DFT results

scalar-relativistic r2SCAN gives the isolated neutral B–Ag diatomic system (lowest state found, E(AB) − E(A) − E(B)) (remark: not checked against measurements) an interaction energy (1.5 Å apart) of 1.099 eV, an interaction energy (1.6 Å apart) of -0.305 eV and an interaction energy (1.8 Å apart) of -1.682 eV.

DD-r2SCAN predicts that Cu on Ga's site in wurtzite GaN in P63mc (in its lowest form at each charge) (remark: not checked against measurements) has a lowest principal value of the elastic dipole (positive if it expands the crystal) (charge +1, Fermi level at the valence band top) of -1.0 eV, a middle principal value of the elastic dipole (positive if it expands the crystal) (charge +1, Fermi level at the valence band top) of 1.7 eV and a highest principal value of the elastic dipole (positive if it expands the crystal) (charge +1, Fermi level at the valence band top) of 1.7 eV.

HSE06+rVV10 on r2SCAN+rVV10 geometries predicts that free-standing monolayer h-BN with a four-atom hole (one N and its three neighbours) whose 6 rim atoms each carry one H, plus one adsorbed Cd atom (remark: the same calculation in r2SCAN+rVV10 missed its lab check) has a binding energy (at its deepest site, against the free atom, positive if bound) of 0.21 eV, an energy relative to the free atom (at the transition state for passing through) of 2.13 eV, an energy relative to an adatom on the pristine sheet (at its deepest site) of -0.05 eV and an energy relative to an adatom on the pristine sheet (at the transition state for passing through) of 2.29 eV.

PBEsol ΔSCF on r2SCAN+rVV10 geometries gives a C atom (bonded to 3 H and C) of intact adsorbed BuSH on p(2×1)-O/Mo(110) (0.5 ML, threefold hollow) (areal coverage of 0.89 per square nanometer) (remark: not checked against measurements; at best metastable, as a reacted form is lower; the hole is probably overscreened in this small cell) a core-level C 1s binding-energy shift (relative to C bonded to 3 H and C in gaseous BuSH, after adding the adsorbate-free surface's work function) of -0.97 eV.